DFT results

HSE predicts that Fe₂MnSn₃ (space group Cmmm, no. 65) has a mean density of states in a window of roughly ±0.4 eV centred on E_F of 0.324 states/eV per atom, a spin polarization near the Fermi level of 0.18 % and a largest on-site spin moment of 3.917 μ_B.